Simulation summary

## Co-doped Σ7 (321)[-111] symmetric tilt grain boundary in bcc W, substituting on the most open W site, one solute atom per 0.94 nm²
r2SCAN results
remark: this method missed its lab check
energy of the segregated solute minus that of the solute on a substitutional site in bulk W: 0.05 eV